DFT results

compound  symmetry  system  theory  remark  result
cubic SrTiO3  Pm-3m  Pt on Ti's site  DD-RSH-CAM  this charge state isn't settled  Pt–O nearest-neighbour bond length for charge +4 1.90 Å; displacement of Pt from the lattice site in charge state +4 0.02 Å; Pt–O nearest-neighbour bond length for charge +1 1.93 Å; displacement of Pt from the lattice site in charge state +1 0.00 Å; Pt–O nearest-neighbour bond length for charge 0 1.98 Å; displacement of Pt from the lattice site in charge state 0 0.00 Å
argutite (GeO₂)  -  (As_Ge + As_Ge) complex, charge +1, spin 1/2, about C2v symmetry, nucleus: As with 6 O at 1.88 to 2.01 Å, part of the defect and with the most spin  PBEsol on HSE06 geometries  this charge is never the stable one; the isotropic part lacks core polarization; in a test radical the isotropic part was over 25% off the all-electron value  A_iso(⁷⁵As) 5938 MHz; ⁷⁵As dipolar hyperfine coupling A_dip (A∥ = A_iso + 2A_dip) 3.30 MHz
bare GaSb(110)  -  etch step (*Sb)2(*SbH)GaBr → the surface without it + GaBr(g) (GaBr leaving; once the site has reacted with 1 HBr), 1.58 nm² cell  HSE06-D3(BJ)//r²SCAN+rVV10  not checked against measurements; it's only for a move to another site  reaction energy excluding product desorption 1.23 eV
MgZn₃Se₄ (magnesium zinc selenide)  P4̄3m  Sb_Se defect, ordered alloy  r²SCAN with HSE06 band edges  such peaks were too low in GaN; this method missed its lab check on levels  E_em (radiative h⁺ capture, initial charge -1) 0.96 eV
amorphous In-Ga-Zn oxide (In:Ga:Zn = 1:1:4)  -  O atom (bonded to 1 In, 1 Ga and 2 Zn; 2.80 Å from the defect) at interstitial H (charge -1; as H on metal; nearest metals In at 1.8 Å, In at 2.1 Å, Zn at 2.2 Å, Zn at 2.4 Å and Zn at 3.2 Å)  HSE06 on r²SCAN geometries  such values missed their lab check; a learned potential made the glass; usually not the lowest form at this charge  ¹⁷O QCC (C_Q) 2.98 MHz
the first transition state in the aqueous oxidation of the In-As bond of In(OH)2(H2O)-AsH2 (a cluster model of InAs) by H2O2  -  1 further explicit water, etchant at 1 mol/L, multistep oxidation; at this point: As-O forms and O-O breaks  B3LYP-D4/C-PCM  -  distance between the central In and the leaving As 2.613 Å; modulus of the imaginary frequency ω_i 511 cm^-1
monoclinic HfO₂  P2₁/c  (Ca_Hf + W_Hf) complex, q = +1, S = 1/2, approximately C1 symmetry  HSE06  this charge is never the stable one  net unpaired spin on all calcium atoms combined 0.00 electrons; net unpaired spin on all hafnium atoms combined -0.03 electrons; net unpaired spin on all oxygen atoms combined 1.03 electrons; net unpaired spin on all tungsten atoms combined 0.00 electrons
bare Ta(110)  -  ordered monolayer of the phosphonic acid C18H39O3P (R-PO(OH)2 → RPO3* + H2, R = octadecyl), 5.21 molecules per nm², 2 per cell  rev-vdW-DF2  this kind of calculation missed its lab check; such tilts were far too large  average angle between the molecular tails and the surface normal 25.5 deg